r2SCAN+D3(BJ) predicts that Mg2Zn3CdSe4Te2 [P1] has a mean electronic relative permittivity of 5.989 and a long-wavelength refractive index (mean over directions) of 2.447.

PBEsol gives barium strontium oxide (Ba2SrO3) [No. 71] (ε_[010] = -3%, uniaxial) a mean electronic relative permittivity of 4.204, a long-wavelength refractive index (mean over directions) of 2.050 and a lowest optical phonon at the zone centre (negative if imaginary) of 11.77 cm⁻¹.